Simulation summary

Calculations on Zr(C2O4)(OH)2 (space group C2/c) with r²SCAN yield an effective hole mass along a direction tilted 6° from the normal to the b–c plane of 1.7 m_0, a hole effective mass along b of 2.3 m_0 and a hole effective mass at 6° from the c axis of 20 m_0.

With r²SCAN, we obtain for AlPt$_{2}$SrZn (space group I-4m2, No. 119) a density of states at the Fermi level of 0.38 per eV per atom.

Calculations on AgCeSSe$_{2}$Sr (space group Cmcm, No. 63) with r2SCAN+rVV10 yield a minimum Ag–S interatomic distance of 2.57 angstrom, a minimum Ag–Se interatomic distance of 2.62 angstrom, a minimum Ce–S interatomic distance of 2.90 angstrom and a minimum Sr–S interatomic distance of 3.02 angstrom.

Calculations on Ra$_{3}$S$_{4}$Sr (space group Cmmm, No. 65) with r2SCAN+rVV10 yield a per-atom electron population of the occupied S(3p) states of 5.5 and a centroid of the occupied S 3p PDOS (E$_{VBM}$ = 0) of -0.82 eV.

With r²SCAN, we obtain for In$_{2}$Zr (space group Cmmm, No. 65) a per-atom electron population of the occupied Zr(4d) states of 3.2, a zirconium 4d band centre (filled states only, Fermi level at zero) of -1.84 eV, a per-atom electron population of the occupied In(5s) states of 1.1, an indium 5s band centre (filled states only, Fermi level at zero) of -5.99 eV, a per-atom electron population of the occupied In(5p) states of 2.1 and an indium 5p band centre (filled states only, Fermi level at zero) of -3.33 eV.

With r²SCAN, we obtain for Al$_{2}$CGe$_{2}$Y$_{2}$ (space group I4/mmm, No. 139) a modulus of elasticity in shear of 68.6 GPa, a Young modulus of 166 GPa, a Poisson's ratio of 0.21, a density ρ of 5.10 g/cc, a bulk modulus (K) of 95.2 GPa and a universal elastic anisotropy (A$_{U}$) of 0.48.

With r2SCAN+U, we obtain for CeTa2VO8 (space group C2/m) a minimum Ta–O interatomic distance of 1.91 angstrom, a minimum V–O interatomic distance of 1.99 angstrom and a minimum Ce–O interatomic distance of 2.30 angstrom.

Calculations on AuInNi$_{4}$ (space group F-43m, No. 216) with r²SCAN yield an interband contribution to ε$_{2}$ at 3 eV of 7.9 and an interband contribution to ε$_{2}$ at 5 eV of 5.0.

With r2SCAN+rVV10, we obtain for AsInSr (space group Pnma, No. 62) a stiffness matrix element C$_{11}$ of 68.5 GPa, a stiffness matrix element C$_{12}$ of 24.1 GPa, a stiffness matrix element C$_{13}$ of 25.3 GPa, a stiffness matrix element C$_{22}$ of 79.7 GPa, a stiffness matrix element C$_{23}$ of 38.0 GPa and a stiffness matrix element C$_{33}$ of 69.7 GPa.

Calculations on Rh2VTe6 (space group C2/m) with r2SCAN+rVV10 yield a per-atom electron population of the occupied Rh(4d) states of 8.3, a rhodium 4d band centre (filled states only, Fermi level at zero) of -2.91 eV, a per-atom electron population of the occupied V(3d) states of 3.9, a vanadium 3d band centre (filled states only, Fermi level at zero) of -1.79 eV, a per-atom electron population of the occupied Te(5s) states of 1.9 and a tellurium 5s band centre (filled states only, Fermi level at zero) of -11.45 eV.

With r2SCAN+rVV10, we obtain for Li2BaGeTeSe3 (space group Cm) a formation energy of -1.25 eV atom⁻¹.

Calculations on BaF$_{6}$In (space group P2/c, No. 13) with r²SCAN yield an EFG tensor eigenvalue V$_{zz}$ for Ba of 7.42 ×10²¹ V/m², a quadrupole asymmetry parameter for barium of 0.44, a magnitude of e²qQ/h at the Ba site of 42.3 MHz, a highest NQR transition frequency for Ba of 21.8 MHz, an EFG tensor eigenvalue V$_{zz}$ for In of -10.7 ×10²¹ V/m² and a quadrupole asymmetry parameter for indium of 0.11.

With r2SCAN+rVV10, we obtain for C4H7N3O5S (space group Cc) a m$_{e}$*[001] of 5.9 m_0 and an electron effective mass m$_{e}$* along the b direction of 48 m_0.

With r²SCAN, we obtain for ordered Ba$_{0.2}$Sr$_{0.8}$H$_{2}$ (space group R-3m, No. 166) an energy above the hull (EAH) of 39 meV/atom, an E$_{coh}$ per atom of 2.79 eV atom⁻¹ and a density ρ of 3.13 g/cc.

With r²SCAN, we obtain for Péligot's salt (potassium chlorochromate) a m*$_{DOS}$ (electrons) of 11 m_0, an effective density of states in the conduction band at 300 K of 9.1e+20 cm⁻³, a ΔE to next CB of 0.00 eV, an effective mass of holes of 9.8 m_0, a hole density-of-states effective mass of 16 m_0 and a N$_{v}$ at 300 K of 1.6e+21 cm⁻³.

Calculations on C24H34N2O12 (space group P-1) with HSE06 yield a calculated smallest direct gap of 3.11 eV and a calculated band gap with SOC of 3.06 eV.